DFT results

Crystal & System & Theory & Remark & E_seg relative to a substitutional site in bulk CuAl2 (negative if bound) [eV] \\
\hline
Sn on the Al site at the (112)[1-10] symmetric tilt grain boundary in θ-CuAl2 & substituting for Al 1.3 Å from the boundary plane, one solute atom per 0.83 nm² & r2SCAN & not checked against measurements & -0.14 \\